Calculated properties

We ran r2SCAN on PtCu2Sn8 [C2/m] and found that its volume-specific absorption cross-section σ_abs/V of a small sphere in H₂O (400–700 nm) is 12 μm²/μm³ and its volume-specific absorption cross-section σ_abs/V of a small sphere in H₂O (700–1350 nm) is 3.0 μm²/μm³. We ran r2SCAN on FeRh2Cu [Fm-3m] and found that its volume-specific absorption cross-section σ_abs/V of a small sphere in H₂O (400–700 nm) is 11 μm²/μm³ and its volume-specific absorption cross-section σ_abs/V of a small sphere in H₂O (700–1350 nm) is 3.4 μm²/μm³. We ran r2SCAN on intermetallic Ca4ScZn5 [No. 123] and found that its volume-specific absorption cross-section σ_abs/V of a small sphere in H₂O (400–700 nm) is 29 μm²/μm³ and its volume-specific absorption cross-section σ_abs/V of a small sphere in H₂O (700–1350 nm) is 7.2 μm²/μm³. When ErNi2P2 (erbium nickel phosphide) [No. 139] is calculated with r2SCAN, the volume-specific absorption cross-section σ_abs/V of a small sphere in H₂O (400–700 nm) is 16 μm²/μm³ and the volume-specific absorption cross-section σ_abs/V of a small sphere in H₂O (700–1350 nm) is 6.0 μm²/μm³. We ran r2SCAN on CoGeLaSi2 [No. 107] and found that its volume-specific absorption cross-section σ_abs/V of a small sphere in H₂O (400–700 nm) is 13 μm²/μm³ and its volume-specific absorption cross-section σ_abs/V of a small sphere in H₂O (700–1350 nm) is 4.0 μm²/μm³. When intermetallic Zr2Ru [No. 139] is calculated with r2SCAN, the volume-specific absorption cross-section σ_abs/V of a small sphere in H₂O (400–700 nm) is 9.4 μm²/μm³ and the volume-specific absorption cross-section σ_abs/V of a small sphere in H₂O (700–1350 nm) is 5.4 μm²/μm³. When La2Ni4AgSi3 (lanthanum nickel silver silicide) [No. 115] is calculated with r2SCAN, the volume-specific absorption cross-section σ_abs/V of a small sphere in H₂O (400–700 nm) is 20 μm²/μm³ and the volume-specific absorption cross-section σ_abs/V of a small sphere in H₂O (700–1350 nm) is 7.3 μm²/μm³. We ran r2SCAN on BaCa2Al9 [R-3m] and found that its volume-specific absorption cross-section σ_abs/V of a small sphere in H₂O (400–700 nm) is 13 μm²/μm³ and its volume-specific absorption cross-section σ_abs/V of a small sphere in H₂O (700–1350 nm) is 3.5 μm²/μm³. When Ta3CoB7 [Cmcm] is calculated with r2SCAN, the volume-specific absorption cross-section σ_abs/V of a small sphere in H₂O (400–700 nm) is 14 μm²/μm³ and the volume-specific absorption cross-section σ_abs/V of a small sphere in H₂O (700–1350 nm) is 3.9 μm²/μm³. We ran r2SCAN on Li8Nd7Ge10 (lithium neodymium germanide) [No. 65] and found that its volume-specific absorption cross-section σ_abs/V of a small sphere in H₂O (400–700 nm) is 13 μm²/μm³ and its volume-specific absorption cross-section σ_abs/V of a small sphere in H₂O (700–1350 nm) is 5.7 μm²/μm³. When intermetallic In2Sn5 [No. 166] is calculated with r2SCAN, the volume-specific absorption cross-section σ_abs/V of a small sphere in H₂O (400–700 nm) is 3.7 μm²/μm³ and the volume-specific absorption cross-section σ_abs/V of a small sphere in H₂O (700–1350 nm) is 1.0 μm²/μm³. We ran r2SCAN+rVV10 on PtGeTe4 [C2/m] and found that its volume-specific absorption cross-section σ_abs/V of a small sphere in H₂O (400–700 nm) is 14 μm²/μm³ and its volume-specific absorption cross-section σ_abs/V of a small sphere in H₂O (700–1350 nm) is 3.3 μm²/μm³. We ran r2SCAN on Au4BiSi [No. 63] and found that its volume-specific absorption cross-section σ_abs/V of a small sphere in H₂O (400–700 nm) is 15 μm²/μm³ and its volume-specific absorption cross-section σ_abs/V of a small sphere in H₂O (700–1350 nm) is 3.8 μm²/μm³. When TaCrB4 (tantalum chromium boride) [No. 191] is calculated with r2SCAN, the volume-specific absorption cross-section σ_abs/V of a small sphere in H₂O (400–700 nm) is 14 μm²/μm³ and the volume-specific absorption cross-section σ_abs/V of a small sphere in H₂O (700–1350 nm) is 3.8 μm²/μm³. We ran r2SCAN on YPt6Sb (yttrium platinum antimonide) [No. 123] and found that its volume-specific absorption cross-section σ_abs/V of a small sphere in H₂O (400–700 nm) is 9.9 μm²/μm³ and its volume-specific absorption cross-section σ_abs/V of a small sphere in H₂O (700–1350 nm) is 3.3 μm²/μm³. We ran r2SCAN on LaAu10Zn2 [Fmmm] and found that its volume-specific absorption cross-section σ_abs/V of a small sphere in H₂O (400–700 nm) is 24 μm²/μm³ and its volume-specific absorption cross-section σ_abs/V of a small sphere in H₂O (700–1350 nm) is 3.0 μm²/μm³.